Calculated properties

scandium titanium nitride (ScTi₂N₃) in P3̄m1 / r2SCAN / 300 K resistivity of 8-nm-wide square nanowires from r2SCAN, corrected for spin-orbit interaction where applicable 34.9 μΩ cm / r2SCAN Drude scattering time τ of electrons at 300 K, including any SOC correction 6.8 fs / phonon contribution to the resistivity at 77 K from Ziman's formula with the r2SCAN functional and any spin-orbit coupling (SOC) correction 2.06 μΩ cm / ħω_p (r2SCAN, incl. any SOC correction) 5.12 eV / temperature coefficient of the phonon-limited resistivity at 300 K 0.448 % per K / resistivity along the most resistive direction divided by that along the least resistive (r²SCAN, any spin-orbit correction included) 1.55